First-principles data

1. substitutional Ga on the Al site near the interface of Al₂O₃ on Al₀.₂₅Ga₀.₇₅N(0001), Al₂O₃/Al₀.₂₅Ga₀.₇₅N interface #1 (Ga-polar, (0001)), 4.8 Å on the amorphous Al₂O₃ side, bonded to 4 O: HISS (remark: one site in one model; a metastable level in HSE06; the same calculation in HSE06 missed its lab check) transition level above valence band of Al0.25Ga0.75N (-1/-2) 3.91 eV
2. short-circuited Pt(111)/wurtzite Al₀.₆₇Sc₀.₃₃N(0001)/Pt(111) capacitor, 8 cation planes thick, ordered alloy (minority cations in zigzag chains), epitaxially strained fcc Pt, ideally abrupt interfaces, single polar domain, Sc replacing 100% of the film's outermost cations at the top interface, P down, away from the top interface: r2SCAN+rVV10 (remark: not checked against measurements) shift of the top interface's electron barrier from the stoichiometric interface's 0.42 eV
3. gas-phase reaction MoF₆ + HBr → MoBrF₅ + HF: ωB97X-D3(BJ) reaction entropy at 298 K and 1 bar 11.1 J/(mol K), zero-point contribution to the reaction enthalpy 4.0 kJ/mol
4. In-Ga-Zn oxide (amorphous, 1:4:1 metal atomic ratio), Ga atom (bonded to 4 O; 3.42 Å from the defect) at an O vacancy (charge +2; the missing O was bonded to 3 Ga; nearest metals Ga at 1.6 Å, Ga at 2.3 Å, Ga at 3.0 Å, Ga at 3.2 Å and Ga at 3.3 Å): r²SCAN (remark: such values missed their lab check; a learned potential made the glass; includes a lasting rearrangement of the glass) quadrupole coupling C_Q of ⁷¹Ga 21.5 MHz, field-gradient asymmetry η 0.18
5. alpha-quartz SiO2 (P3221), Hf on Si's site next to S on O's site, charge -1, spin 1/2, about C1 symmetry, nucleus: O with 2 Si at 1.59 to 1.64 Å, 3.82 Å from the atom with the most spin: PBEsol on HSE06 geometries (remark: this charge is never the stable one) isotropic ¹⁷O hyperfine coupling a -22.0 MHz, axial ¹⁷O hyperfine coupling b (A∥ = a + 2b) -4.09 MHz, quadrupole coupling eQVzz/h of ¹⁷O -4.76 MHz, net spin on the atom (in its Voronoi cell) 0.038 electrons
6. Ru (P63/mmc), randomly placed Co atoms on Ru sites, 3.1 per 100 lattice sites, begun with parallel moments, atoms at rest, averaged over directions, two spin channels in parallel: LDA + Kubo-Greenwood on PBEsol geometries (remark: spin mixing could raise it; functionals differ widely on it) residual resistivity 3.1 μΩ cm, residual resistivity per defect concentration 0.99 μΩ cm per % of sites
7. amorphous Ga-Zn oxide (Ga:Zn = 1:2), Zn atom (bonded to 4 O; 3.96 Å from the defect) at an O vacancy holding one H (charge -1; as H on metal; the missing O was bonded to 1 Ga and 3 Zn; nearest metals Ga at 1.7 Å, Zn at 1.9 Å, Zn at 2.1 Å, Zn at 2.3 Å and Ga at 3.5 Å): LAK on r2SCAN geometries (remark: such values missed their lab check; a learned potential made the glass; metals trap two of the electrons, and in HSE06 such forms are almost never as stable as charge +1) quadrupole coupling C_Q of ⁶⁷Zn 15.6 MHz
8. Hf₀.₅Zr₀.₅O₂:Sc (Pca2₁, 12.5% cation-site substitution, 3.12% of O sites vacant for charge balance), biaxially strained (+2%) (111) film, single Hf₁₄Zr₁₄Sc₄O₆₂ SQS, coherent polarization reversal through the tetragonal structure: r2SCAN+rVV10 (remark: the polar phase is strongly distorted) volume per cation site (at the transition state) 33.82 Å³, theoretical band gap (at the transition state) 4.21 eV
9. gaseous ZrCl3(hfac), name: trichloro(hexafluoroacetylacetonato)zirconium: binary-encounter-Bethe (BEB) theory on G0W0 levels//ωB97X-D3(BJ) (remark: not checked against measurements) total electron-impact ionization cross section at 12 eV 0.185 Å², total electron-impact ionization cross section at 15 eV 2.68 Å², total electron-impact ionization cross section at 20 eV 8.16 Å², total electron-impact ionization cross section at 30 eV 17.7 Å², total electron-impact ionization cross section at 50 eV 27.1 Å², total electron-impact ionization cross section at 70 eV 30.2 Å²
10. Sc-doped m-ZrO₂ (P21/c), 12.5 cat% Sc, with 3.12% compensating O vacancies, film constrained in plane to the (111) net of the polar phase, biaxially strained by +2%, own lowest-energy orientation, alloy modeled by one Zr₂₈Sc₄O₆₂ SQS: r2SCAN+rVV10 volume per cation site 33.99 Å³, mean in-plane stress (positive if tensile) -1.6 GPa
11. hydroxylated wurtzite ZnO(0001), with 5.6 bridging OH per nm², surface Zn atom (bonded to 3 O, and to Cl of the adsorbate; 1.3 Å below the adsorbate-free surface's top heavy atom; one of 2 alike) beside reacted AlCl3 (split into AlCl2 (on O and Zn) and Cl (on Zn)), coverage 0.92 per nm²: PBEsol ΔSCF on r2SCAN+rVV10 geometries (remark: its lab check passed, but had no case like this; the slab has an unscreened polarization field; the slab's own field lowers the top's lines by roughly 0.2 eV against the substrate's; its calibration, in a metal, may not carry over; other products may be lower) core-level Zn 2p3/2 binding energy (from the vacuum level of the adsorbate-free surface, calibrated to one measured line) 1024.46 eV
12. In at a Σ17(530)[001] STGB of bcc Mo, solute coverage of one atom per 0.87 nm²: r²SCAN (remark: only its sign was checked against measurements) Rice-Wang change in the work of separation per solute atom (negative if embrittling) (solute left where the cleavage finds it) -1.35 eV, change in the work of separation per area (solute left where the cleavage finds it) -0.25 J/m²
13. m-HfO₂, S_{O}–S_{O} pair, lowest formation energy configuration for each q: r²SCAN (remark: not checked against measurements) relaxation volume (charge 0) 6.9 Å³, slope of the formation energy with tensile biaxial strain in the (001) plane (charge 0) -501 meV/%, slope of the formation energy with tensile strain under uniaxial stress along [100] (charge 0) -30 meV/%
14. amorphous In-Zn oxide (In:Zn = 1:5), In atom (bonded to 5 O and 1 H; to 6 O without the defect; 2.00 Å from the defect) at an O vacancy holding one H (charge +1; as H on metal; the missing O was bonded to 2 In and 1 Zn; nearest metals Zn at 2.0 Å, In at 2.1 Å, In at 2.5 Å, Zn at 2.8 Å and Zn at 3.2 Å): r²SCAN (remark: not checked against measurements; a learned potential made the glass; without the cell's charged background, about 0.2 eV higher per unit of positive charge; with the core hole its sign may differ) initial-state In 1s binding-energy shift (relative to its element's mean in the defect-free film) 0.50 eV, initial-state In 1s binding-energy shift (relative to the same atom without the defect) 0.49 eV
15. aqueous [Co(C6H5N3)2(H2O)4]²⁺, octahedral, quartet, ligand bound by 2 ring N, protonated at ring N ×2; ligand, in any protonation state: benzotriazole: ωB97M-V/SMD//B3LYP-D4 with no outer waters lowest Wiberg bond order from Co to the ligand's ring N 0.20, highest Wiberg bond order from Co to the ligand's ring N 0.21, lowest Wiberg bond order from Co to water 0.14, highest Wiberg bond order from Co to water 0.16
16. Cu (Fm-3m, No. 225), Rh in solid solution: optB86b-vdW on r2SCAN geometries (remark: the same calculation in r2SCAN missed its lab check on differences between solutes) equilibrium activation energy of diffusion by vacancies, from its most stable site 2.32 eV
17. corundum (Al₂O₃), C_{O}–Hᵢ pair, spin state with total moment 0 μB for defect charge +1 and 1 μB for defect charge 0: HSE06 mass-weighted displacement ΔQ between the charge states (+1/0) 3.72 amu^½ Å, largest displacement of an atom between the charge states (+1/0) 0.68 Å
18. intermediate in the aqueous cleavage of the Si-N bond of Si(OPO(OH)2)(OH)2-NHSiH3 (a cluster model of nitride in phosphoric acid) by F⁻ with NH4⁺, 3 further explicit waters, etchant at 1 mol/L, its parts already together, associative path; at this point: adduct: B3LYP-D4/C-PCM Si-N distance (bond to the leaving group) 1.975 Å, Si-F distance (new bond) 1.703 Å, angle between the new bond and the bond to the leaving group 178 degrees
19. bare rutile TiO2(110), ordered monolayer of the thiol C11H25NS (R-SH → RS* + H*, R = 11-aminoundecyl, H* on a surface anion): rev-vdW-DF2 (remark: not checked against measurements; sensitive to the slab's thickness; a small difference, which magnifies errors; at one density or more, not every molecule is bonded to the surface; at one density or more, protons moved, so the layer isn't quite the equation's product) reaction energy per added molecule (on going from 3.49 to 5.23 per nm², negative if favourable) -1.3 eV
20. amorphous In-Ga oxide (In:Ga = 2:1), O atom (bonded to 2 In and 1 Ga; 3.42 Å from the defect) at interstitial H (charge -1; as a hydroxyl; nearest metals Ga at 2.4 Å, In at 2.5 Å, In at 2.7 Å, In at 2.9 Å and In at 3.0 Å): HSE06 on r2SCAN geometries (remark: such values missed their lab check; a learned potential made the glass; the structure isn't a minimum in HSE06; it may ionize in a larger cell; metals trap two of the electrons, and in HSE06 such forms are almost never as stable as charge +1) quadrupole coupling C_Q of ¹⁷O 5.15 MHz
21. short-circuited Mo(110)/wurtzite Al₀.₆₇Sc₀.₃₃N(0001)/Mo(110) capacitor, 8 cation planes thick, ordered alloy with zigzag chains of the rarer cation, bcc Mo strained to fit the film, abrupt single-domain model, with W in place of the metal of the electrode's first plane at its top interface, polarized away from the top interface, planes counted from the interface that the polarization points away from: r2SCAN+rVV10 (remark: not checked against measurements) mean cation Bader charge in cation plane 7 2.22 e, mean cation Bader charge in cation plane 8 2.03 e
22. amorphous HfO2 and amorphous SiO2 between TiN(001) electrodes with 1.7 more O per nm², N atom (bonded to 6 Ti at 2.09 to 2.17 Å; 2.9 Å from the defect's centre; 2.1 Å into the electrode from the electrode's outer plane against the amorphous HfO2) at O on N's site (in the electrode's outer plane against the amorphous HfO2) in a stack: PBEsol ΔSCF on r2SCAN geometries (remark: atoms' shifts narrowly missed their lab check; one small model of the interface; the stack has a lower, rebuilt form) core-level N 1s binding energy (from the Fermi level, calibrated to one measured line) 397.53 eV, core-level N 1s binding-energy shift (relative to the mean line inside the electrode without the defect) 0.13 eV, initial-state part of the N 1s shift (relative to the mean line inside the electrode without the defect) 0.09 eV, final-state (screening) part of the N 1s shift (relative to the mean line inside the electrode without the defect) 0.04 eV
23. HCHO on CO/Ir(111) at a precoverage of 7.8 CO/nm², in-plane cell area 1.03 nm²: rev-vdW-DF2 (remark: the layer rearranges into a higher form than its reference, and a lower one may exist) shortest bond from adsorbate C to surface Ir 2.15 Å, shortest bond from adsorbate O to surface Ir 2.01 Å, longest C-H bond length within the adsorbate 1.11 Å, C-O bond length within the adsorbate 1.38 Å
24. CaF2 (Fm-3m), interstitial Zn, in the lowest form on its migration path: r²SCAN (remark: a rival form or path lies close; an unsure charge correction; not checked against measurements) relaxation volume (charge +2, Fermi level at the valence band top) 16.0 Å³, relaxation volume (charge +2, Fermi level at the conduction band bottom) 37.5 Å³